{"compound": "lead(IV) oxide", "space_group": "I4₁/amd, No. 141", "system": "at a temperature of 300 K", "method": "DFT (r2SCAN)", "median phonon mean free path for heat conduction [nm]": 13, "median vg of heat-carrying phonons [km/s]": 2.1, "median lifetime of heat-carrying phonons [ps]": 5.5}
{"compound": "Ag₂ZnGeTe₄", "space_group": "I4̄, No. 82", "system": "at a temperature of 300 K", "method": "r2SCAN+rVV10", "median phonon mean free path for heat conduction [nm]": 42, "median vg of heat-carrying phonons [km/s]": 1.6, "median lifetime of heat-carrying phonons [ps]": 25}
{"compound": "BiPt₃O₈", "space_group": "P6₃mc, No. 186", "system": "at a temperature of 300 K", "method": "DFT (r2SCAN)", "median phonon mean free path for heat conduction [nm]": 100, "median vg of heat-carrying phonons [km/s]": 2.3, "median lifetime of heat-carrying phonons [ps]": 35}
{"compound": "ZnInCrSe₄", "space_group": "Imma, No. 74", "system": "at a temperature of 600 K", "method": "DFT (r2SCAN)", "median phonon mean free path for heat conduction [nm]": 45, "median vg of heat-carrying phonons [km/s]": 2.2, "median lifetime of heat-carrying phonons [ps]": 18}
{"compound": "Ca₅TaN₅", "space_group": "Pbcm, No. 57", "system": "at a temperature of 300 K", "method": "DFT (r2SCAN)", "median phonon mean free path for heat conduction [nm]": 32, "median vg of heat-carrying phonons [km/s]": 3.1, "median lifetime of heat-carrying phonons [ps]": 8.6}
{"compound": "SrNi₂O₄", "space_group": "P2₁/m, No. 11", "system": "at a temperature of 600 K", "method": "r2SCAN+U", "median phonon mean free path for heat conduction [nm]": 6.7, "median vg of heat-carrying phonons [km/s]": 2.9, "median lifetime of heat-carrying phonons [ps]": 2.2}
{"compound": "Al₃O₃N", "space_group": "R3̄m, No. 166", "system": "at a temperature of 300 K", "method": "DFT (r2SCAN)", "median phonon mean free path for heat conduction [nm]": 100, "median vg of heat-carrying phonons [km/s]": 6.6, "median lifetime of heat-carrying phonons [ps]": 15}
{"compound": "NaAlP₂S₆", "space_group": "Fdd2, No. 43", "system": "at a temperature of 600 K", "method": "DFT (r2SCAN)", "median phonon mean free path for heat conduction [nm]": 13, "median vg of heat-carrying phonons [km/s]": 2.5, "median lifetime of heat-carrying phonons [ps]": 4.2}